Calculated properties

monoclinic NiMn5N5 [C2/m, No. 12]
functional: r2SCAN
formation energy from the elements: -0.49 eV per atom

orthorhombic K2B2S5 [Pbcn, No. 60]
functional: HSE06
formation energy from the elements: -0.86 eV per atom

Pb2SnGeTe4 [Cm]
functional: HSE06
formation energy from the elements: -0.30 eV per atom

Ca7Si16O39 [P-3]
functional: r2SCAN
formation energy from the elements: -3.09 eV per atom

rhombohedral Sr3Sc4O8 [R-3m, No. 166]
functional: r2SCAN
formation energy from the elements: -3.22 eV per atom

orthorhombic Na2Mg2Al(PO4)3 [Iba2, No. 45]
functional: r2SCAN
formation energy from the elements: -2.71 eV per atom

rhombohedral TaBS [R3m, No. 160]
functional: r2SCAN+D4
formation energy from the elements: -0.17 eV per atom

triclinic NiCo3O7 [P-1, No. 2]
functional: r2SCAN
formation energy from the elements: -1.13 eV per atom

tetragonal SiSeS [I41/a, No. 88]
functional: r2SCAN
formation energy from the elements: -0.62 eV per atom

cubic NaZn13 [Fm-3c, No. 226]
functional: r2SCAN
formation energy from the elements: -0.09 eV per atom

hexagonal Pt2Cu3 [P63/mmc, No. 194]
functional: r2SCAN
formation energy from the elements: -0.13 eV per atom

orthorhombic HgZn3Te4 [Pmn21, No. 31]
functional: r2SCAN+rVV10
formation energy from the elements: -0.43 eV per atom